DFT results

compound  symmetry  system  functional  μ(Mn) at the transition state [Bohr magnetons]
Re  P6₃/mmc, no. 194  vacancy-assisted Mn migration, substituting for Re, as a complex with a vacant Re site  PBEsol on r2SCAN geometries  0.64